At the AFQMC level, tetragonal BiAsS₄ in I4̄ shows an E_coh per atom of 2.983 eV atom⁻¹.
According to HSE06, tetragonal Ba₂Pb₄HfO₈ in I4/mmm (under an applied pressure of 3 GPa) has a theoretical band gap of 1.76 eV.
According to PBEsol, inverse spinel NiGa₂O₄ in Imma has a formation energy from the elements of -1.62 eV atom⁻¹.
According to PBEsol, trigonal LaHfPO₆ in P312 (cell parameters taken from LaHfSbO₆) has a theoretical band gap of 2.64 eV.
At the r2SCAN level, cubic BeCu₃O₄ in P4̄3m (remark: doubtful: the cell is unstable against strain in DFT) shows a longitudinal sound velocity vl (polycrystalline) of 6.334 km s⁻¹, a transverse acoustic velocity vT in polycrystalline form of 2.605 km s⁻¹ and a Debye characteristic temperature from elastic data of 409.6 K.
According to HSE06, tetragonal SnHgZn₂S₄ in I4̄2m (-3% biaxial strain parallel to (001)) has a strain along the (001) plane normal of 3.627 %.
At the PBEsol level, CrCo3S6 in R-3 shows a formation energy from the elements of -0.58 eV atom⁻¹.
At the rev-vdW-DF2 level, tetragonal CO₂ in P4₂/mnm (under an applied pressure of 4 GPa) shows a GH of 10.25 GPa, a Young's modulus E in the Hill approximation of 27.68 GPa, a C11 of 34.20 GPa, a C12 of 30.01 GPa and a C13 of 26.08 GPa. Experimentally, CO2 (solid, Pa-3) at ambient pressure has a Young's modulus of 13.12 GPa (80 K).
At the PBEsol level, hexagonal SrMgGa₄ in P6̄m2 shows a DOS within ~0.2 eV of EF of 0.271 states/eV per atom.
At the HISS level, rhombohedral CrNi₃Te₄ in R3m (↑↑ spin arrangement) shows a magnetic moment per atom of 0.13 μ_B/atom.
According to HSE06, stannite CuMn₂InSe₄ (uniaxially strained by +0.5% along [110]) has a magnetic moment per atom of 0.00 μ_B/atom.
According to HISS, AuSi4Sb2 in C2/m has a mean atomic volume of 21.3 Å3/atom.
According to r2SCAN, Sc2Ir4SnGe in P4/nmm has a GH of 90.86 GPa, a Young's modulus E in the Hill approximation of 237.7 GPa, a C11 of 296.0 GPa, a C12 of 176.7 GPa, a C13 of 152.4 GPa and a C33 of 302.6 GPa.
At the r2SCAN level, rhombohedral ordered Mg₀.₂₅Cd₀.₇₅S in R3̄m shows a density of 5.168 g/cm³, a mean nearest-neighbor separation of 2.687 Å, an a-axis lattice constant of 3.815 Å, a unit cell dimension c of 37.45 Å and a mean distance between the cadmium site and the 6 closest atoms of 2.722 Å.
According to HSE06, chalcopyrite AgAlTe₂ has a theoretical band gap of 2.07 eV. In the lab, it shows a band gap of 2.2 eV (chalcopyrite).
At the MACE-MPA-0 (machine-learned potential) level, tetragonal NbWMn₂ in P4/mmm (P4/mmm chemical order, 33% hetero-pairs) shows an energy relative to the Fm3̄m ordering of -3.302 meV atom⁻¹.
According to SCAN+rVV10, tetragonal ordered Sn₀.₅Ge₀.₅O₂ in I4₁/amd has a theoretical band gap of 2.02 eV.
According to SCAN, SrPbCu2As2 in P-3m1 (on the lattice of SrCaCu2As2) has a DOS within ~0.2 eV of EF of 0.137 states/eV per atom.
According to r²SCAN+rVV10, monoclinic TlNbOBr₄ in C2 (+0.8% biaxial strain parallel to (010)) has a mean atomic volume of 27.4 Å3/atom.
At the PET-OMat-S (machine-learned potential) level, CaFeAgSi2 in I-4m2 (remark: not the ground state) shows a bulk elastic modulus of 86 GPa.
At the r2SCAN level, Y4Pt4GaSn in P4/mnc shows a mean atomic volume of 21.6 Å3/atom.
At the r2SCAN level, orthorhombic BaCoO₂ in Cmme (+0.75% biaxial strain parallel to (010)) shows a highest spin moment of any atom of 2.498 Bohr magnetons.
According to MS2, monoclinic In₃GaV₄O₁₆ in C2 has a direction-averaged hole mass mh (harmonic mean) of 1.341 m_e.
At the PBEsol level, hexagonal Mg₄IrNiIn₂ in P6̄m2 shows a bulk elastic modulus of 82 GPa.